Calculated properties

Within r2SCAN+rVV10, a disordered solid solution of MgZnTe (Mg fraction 0.75) (P6_3mc) is found to have a mean atomic volume of 32.0 Å^3/atom.
Within r2SCAN, a disordered solid solution of In0.875V0.125N (P6_3mc) is found to have a mean atomic volume of 15.1 Å^3/atom.
A disordered solid solution of (Cr0.75Nb0.25)2B3 (Cmcm) was studied in r2SCAN, where its mean atomic volume equals 8.6 Å^3/atom.
GdCo2Ge2 (I4/mmm) was studied in r2SCAN, where its mean atomic volume equals 15.7 Å^3/atom.